Calculated properties

* KNaBaSrIr6Ge6 [P4mm], (001) face: r²SCAN surface energy γ 0.15 J m-2